When the reaction Ru(acac)3(g) + 19/2 O3(g) → Ru(s) + 9 CO2(g) + 6 CO(g) + 21/2 H2O(g) (acac: acetylacetonate) is calculated with ωB97M(2) with measured sublimation enthalpies (remark: the same calculation in ωB97M-V missed its lab check), the reaction enthalpy at 298 K is -75.05 eV.